Sb_Mo point defect in suspended monolayer 2H-MoSe₂ by HSE06 (remark: the spin is unsure; such sites, shapes and spins missed their lab check) => spin magnetic moment per supercell, charge state +1 2 μB
vacant O site near the boundary between non-crystalline HfO₂ and non-crystalline InGa₃Zn₂O₈, layer: amorphous HfO₂, distance from interface 2: 3.0 Å, bonded atoms: 3 Hf by HSE06 (remark: one site in one model) => total spin moment in charge state 0 0.00 μB, shortest Hf-Hf distance across the vacancy in charge state 0 3.35 Å
interstitial H near the interface of nitrided SiO2 on 4H-SiC(11-20), 6.8 Å into the 4H-SiC from interface 2, bonded to 1 C at charge +1, bonded to 4 Si at charge -1 by HSE06 (remark: one site in one model) => total spin moment in charge state +1 0.00 μB, distance from the H atom to its nearest bonded neighbor, C, in the +1 charge state 1.11 Å, IAO charge of the H atom, charge state +1 0.27 e
Ni_S point defect in suspended monolayer 2H-MoS₂ by HSE06 (remark: may be a broken-symmetry spin state; such sites, shapes and spins missed their lab check) => spin magnetic moment per supercell, charge state 0 0.0 μB
O_Se point defect in suspended monolayer 2H-WSe₂ by HSE06 (remark: such sites, shapes and spins missed their lab check) => spin magnetic moment per supercell, charge state 0 0.0 μB, nearest-neighbour O–W distance in charge state 0 2.06 Å, Bader charge of O for the defect in charge state 0 -1.17 e
Cr on Hf's site in free-standing monolayer 1T-HfS2 by HSE06 (remark: such sites, shapes and spins missed their lab check) => spin magnetic moment per supercell, charge state +2 2 μB, nearest-neighbour Cr–S distance in charge state +2 2.26 Å, Bader charge of Cr for the defect in charge state +2 1.41 e, spin magnetic moment per supercell, charge state +1 3 μB, nearest-neighbour Cr–S distance in charge state +1 2.33 Å, Bader charge of Cr for the defect in charge state +1 1.40 e
single O atom on freestanding pristine 1L h-BN, where it comes down on the surface by r2SCAN+rVV10 => total spin magnetic moment 0.00 μB
oxygen vacancy (V_O) in the vicinity of the GeO₂/Ge(001) interface, 0.8 Å into the Ge from interface 2, Ge coordination 2 by HSE06 (remark: one site in one model) => total spin moment in charge state 0 0.00 μB, shortest Ge-Ge distance across the vacancy in charge state 0 2.67 Å
Al on In's site with added H near the interface of amorphous Al2O3 on bixbyite In2O3(001), 6.6 Å into the bixbyite In2O3 from interface 1 by HSE06 (remark: one site in one model; its depth differs with its charge) => total spin moment in charge state +2 1 μB, largest Hirshfeld atomic magnetic moment, on O, in charge state +2 0.48 μB
vacant O site near the boundary between non-crystalline SiO₂ and non-crystalline InGaZnO₄, at a depth of 6.4 Å in amorphous InGaZnO₄ from interface 1, with 1 Ga, 1 In and 1 Zn nearest neighbors by HSE06 (remark: one site in one model) => total spin moment in charge state 0 0.00 μB, shortest interatomic distance across the vacant site, Ga-Zn, for charge state q = 0 2.88 Å
interstitial metal impurity, La, in hydrogenated amorphous Si with 10 at.% H, charge state q = +1, arithmetic mean over cells by r2SCAN (remark: a learned potential made the glass; a saddle is unconfirmed) => total magnetisation at the diffusion saddle point 0 μB, closest-atom distance from La in the transition-state configuration for migration 2.59 Å, strain energy of the amorphous host at the migration saddle point 2.91 eV
an N vacancy near the interface of Al2O3 on GaN(0001), 6.1 Å into the GaN from interface 2, the N face, (000-1), of GaN against Al2O3, at a site bonded to 4 Ga by HSE06 (remark: one site in one model) => total spin moment in charge state -1 0.00 μB, shortest Ga-Ga distance across the vacancy in charge state -1 2.64 Å
an O vacancy near the interface of amorphous HfO2 on amorphous Al2O3, 0.5 Å into the amorphous Al2O3 from interface 2, at a site bonded to 2 Al + 1 Hf by HSE06 (remark: one site in one model) => total spin moment in charge state +1 1 μB, shortest interatomic distance across the vacant site, Al-Hf, for charge state q = +1 3.10 Å, largest Hirshfeld atomic magnetic moment, on Al, in charge state +1 0.39 μB
a vacancy of S in free-standing monolayer MoSSe (Janus 2H) by HSE06 (remark: such sites, shapes and spins missed their lab check) => spin magnetic moment per supercell, charge state +1 1 μB, spin magnetic moment per supercell, charge state 0 0.0 μB
an extra Al atom in amorphous SiOₓ with x = 1.5, charge 0, mean over cells' lowest sites by r2SCAN (remark: the glass is a bond-switching model) => total magnetic moment 1 μB
interstitial H near the interface of HfO2/SiO2 on Si(001), 0.2 Å into the amorphous SiO2 from interface 1, the upper (001) face of Si against SiO2, bonded to 2 Si at charge +1, bonded to 1 Si at charge -1 by HSE06 (remark: one site in one model) => total spin moment in charge state 0 1 μB, distance from the H atom to its nearest bonded neighbor, Si, in the 0 charge state 1.484 Å, IAO charge of the H atom, charge state 0 -0.11 e, largest Hirshfeld atomic magnetic moment, on Si, in charge state 0 0.45 μB